Interstitial fluorine atom at a 90° Shockley partial dislocation in Si (Fd3̄m) (Burgers vector 1/6⟨112⟩, line along ⟨110⟩, glide plane (111), core structure: glide set, with the double-period reconstruction, one defect per 15.4 Å of line) was studied in r²SCAN (remark: not checked against measurements), where its transition level above the bulk valence band (+1/-1, at the core) equals 0.43 eV and its transition level above the bulk valence band (+1/-1, in the bulk) equals 0.56 eV.
Within r²SCAN, B on C's site at the Si core of the basal 90° Shockley partial in SiC (P63mc) (4H polytype, Burgers vector 1/3⟨1-100⟩, line along ⟨11-20⟩, glide plane (0001), core structure: glide set, with the double-period reconstruction, one defect per 12.3 Å of line) (remark: not checked against measurements) is found to have a transition level above the bulk valence band (+1/-1, at the core) of 1.11 eV and a transition level above the bulk valence band (0/-1, in the bulk) of 0.35 eV.